Simulation summary

When a surface Ru atom (bonded to O and 9 Ru, and to C of the adsorbate; 1.1 Å below the adsorbate-free surface's top heavy atom; one of 2 alike) beside reacted AlHMe2 (split into CH4Al (on O and Ru) and CH3 (on Ru)) on (0001) face of ruthenium with 25% of its hcp hollows filled by oxygen in a 2×2 superstructure (coverage 0.99 per nm²) is calculated with r2SCAN on r2SCAN+rVV10 geometries (remark: other products may be lower), the ground-state q_Bader(Ru) is 0.33 e and the Q_Bader of Ru (final state, incl. core-hole charge) is 0.01 e.